Simulation summary

* CHOH on the (0001) face of ruthenium precovered by 1,3-cyclohexadiene at 1.9 per nm², 1.59 nm² cell, chd: 1,3-cyclohexadiene: rev-vdW-DF2 (remark: this method missed its lab check on clean surfaces; an adsorbed state may be short-lived; the clean surface's cell may differ in width) adsorption energy difference from the bare surface (positive if weaker) 0.10 eV